First-principles data

crystal  space group  functional  calculated band-gap energy [eV]  observed
ordered CdSe0.5S0.5  No. 160  G0W0 with spin-orbit coupling  1.79  -
Sr3Nb2O8  No. 166  r²SCAN  4.95  -
Mg2GaSbN4  No. 31  DD-r2SCANH with spin-orbit coupling  3.20  -
ullmannite-type BiIrTe  -  HSE06  0.98  -
SiSe  Cmc21  evGW0  1.45  -
CaRh3C  No. 221  r²SCAN  0.00  -
Sc2SiTe  No. 63  HSE06  0.00  -
Sn3WO6  R-3  DD-RSH-CAM with spin-orbit coupling  1.14  -
LiLa3Ti2O9  No. 14  r2SCANh  4.44  -
rock-salt CdS  Fm-3m  HSE06+D3  1.24  CdS (P63mc): band gap = 2.4 eV (295 K)
BeP2  C2/c  HSE06  1.54  -
Na2MnCl4  No. 55  HSE06  5.25  -
Zn2SnGeP4  No. 82  r2SCANh  1.94  -
Li3BiO4  No. 13  HSE06  3.08  -
Mg2ZnS3  No. 9  evGW0  5.10  -
ordered Mg0.8Zn0.2Se  No. 82  r2SCAN+rVV10  3.01  -
Ba2Cu2ThSe5  No. 12  HSE06  1.37  -
BaCuO2(O2)  No. 2  r2SCAN+U  1.03  -
CaTi2SnO6  No. 38  DD-r2SCANH with spin-orbit coupling  3.32  -
Li2ZrCl6 (LZC)  No. 162  HSE06  4.53  -
Y2HfO5  No. 62  G0W0 with spin-orbit coupling  5.27  -
Tl2IrF6  No. 164  r²SCAN  0.54  -
RuAl3  No. 136  HSE06  0.48  -
Mg2Sn2AsP3  C2  HSE06  1.87  -
ordered Bi2Te2.5S0.5  No. 166  r2SCAN+rVV10  0.53  -
BaZn2(PO4)2  No. 14  HSE06  6.06  -
Na2SeO4 (sodium selenate)  No. 14  HSE06  3.60  -
AlCr4S8  No. 216  HSE06  0.00  -
In2SnSe  No. 122  HSEsol  0.16  -
Ag6HgBr8  Fm-3m  r²SCAN  1.18  -
Rb2O2 (rubidium peroxide)  No. 71  DD-r2SCANH with spin-orbit coupling  5.60  -
corundum-type Mg4Ta2O9  -  G0W0 with spin-orbit coupling  6.88  -